DFT results

* Ni2MnFe (space group Pmmm, orthorhombic), 3 + 3 superlattice: PET-OMat-S (machine-learned potential) (remark: doubtful: it relaxed to a cell whose proportions differ from the given one's by over 8%) Voigt–Reuss–Hill shear modulus 62.54 GPa, E_Hill 161.4 GPa, isotropic Poisson ratio (VRH) 0.290, polycrystalline longitudinal sound velocity 5.113 km s⁻¹, polycrystalline transverse sound velocity 2.778 km s⁻¹, Debye characteristic temperature from elastic data 406.6 K
* CaCe3S4 (space group Cmmm): PET-OMat-S (machine-learned potential) Voigt–Reuss–Hill shear modulus 41.86 GPa, E_Hill 104.0 GPa, highest Γ-point phonon frequency of the simulation cell 267.2 cm^-1, isotropic Poisson ratio (VRH) 0.242, polycrystalline longitudinal sound velocity 4.835 km s⁻¹, polycrystalline transverse sound velocity 2.820 km s⁻¹
* SnPbMg2Se2Te2 (space group P3m1, trigonal), 1 + 1 superlattice: PET-OMat-S (machine-learned potential) Voigt–Reuss–Hill shear modulus 8.44 GPa, E_Hill 22.90 GPa, highest Γ-point phonon frequency of the simulation cell 257.0 cm^-1, isotropic Poisson ratio (VRH) 0.357, polycrystalline longitudinal sound velocity 2.756 km s⁻¹, polycrystalline transverse sound velocity 1.300 km s⁻¹
* SnPbBi2O4Cl2 (space group Amm2): MACE-MPA-0 (machine-learned potential) Voigt–Reuss–Hill shear modulus 16.10 GPa, E_Hill 43.49 GPa, highest Γ-point phonon frequency of the simulation cell 499.4 cm^-1, isotropic Poisson ratio (VRH) 0.351, polycrystalline longitudinal sound velocity 3.098 km s⁻¹, polycrystalline transverse sound velocity 1.484 km s⁻¹
* YLuTa2S8 (space group P2/m, monoclinic), 1 + 1 superlattice: rVV10 Voigt–Reuss–Hill shear modulus 24.70 GPa, E_Hill 60.87 GPa, isotropic Poisson ratio (VRH) 0.232
* Ti2HfTaC2N2 (space group Cm, monoclinic), 1 + 1 superlattice: PET-OMAD-S (machine-learned potential) Voigt–Reuss–Hill shear modulus 167.7 GPa, E_Hill 414.7 GPa, highest Γ-point phonon frequency of the simulation cell 685.9 cm^-1, isotropic Poisson ratio (VRH) 0.237, polycrystalline longitudinal sound velocity 6.944 km s⁻¹, polycrystalline transverse sound velocity 4.078 km s⁻¹
* FeCoNiPt (space group Pmm2, orthorhombic), 1 + 1 superlattice: EAM (force field) Voigt–Reuss–Hill shear modulus 51.82 GPa, E_Hill 142.2 GPa, highest Γ-point phonon frequency of the simulation cell 277.6 cm^-1, isotropic Poisson ratio (VRH) 0.372, polycrystalline longitudinal sound velocity 4.417 km s⁻¹, polycrystalline transverse sound velocity 1.993 km s⁻¹
* SmInTeSe (space group R3m, rhombohedral), 1 + 1 superlattice: PET-OMat-S (machine-learned potential) Voigt–Reuss–Hill shear modulus 18.57 GPa, E_Hill 45.89 GPa, highest Γ-point phonon frequency of the simulation cell 144.7 cm^-1, isotropic Poisson ratio (VRH) 0.235, polycrystalline longitudinal sound velocity 3.000 km s⁻¹, polycrystalline transverse sound velocity 1.765 km s⁻¹
* ordered HgSe0.5S0.5 (space group P-4m2, tetragonal), 2 + 2 superlattice: GGA-PBEsol Voigt–Reuss–Hill shear modulus 14.79 GPa, E_Hill 40.75 GPa, isotropic Poisson ratio (VRH) 0.378, polycrystalline longitudinal sound velocity 3.103 km s⁻¹, polycrystalline transverse sound velocity 1.376 km s⁻¹, Debye characteristic temperature from elastic data 153.7 K
* InBiV2O8 (space group I-4, tetragonal), 1 + 1 superlattice: SevenNet-0+D3(BJ) (machine-learned potential) Voigt–Reuss–Hill shear modulus 36.90 GPa, E_Hill 101.7 GPa, highest Γ-point phonon frequency of the simulation cell 770.7 cm^-1, isotropic Poisson ratio (VRH) 0.378, polycrystalline longitudinal sound velocity 5.431 km s⁻¹, polycrystalline transverse sound velocity 2.406 km s⁻¹
* ZrMoMgC (space group P6_3mc, hexagonal): PET-OMat-S (machine-learned potential) Voigt–Reuss–Hill shear modulus 51.49 GPa, E_Hill 130.8 GPa, c11 176.5 GPa, c12 50.08 GPa, c13 62.22 GPa, c33 150.6 GPa
* zincblende Si0.5Sn0.5: r²SCAN Voigt–Reuss–Hill shear modulus 42.29 GPa, E_Hill 103.9 GPa, c11 104.7 GPa, c12 43.19 GPa, c44 52.38 GPa, isotropic Poisson ratio (VRH) 0.228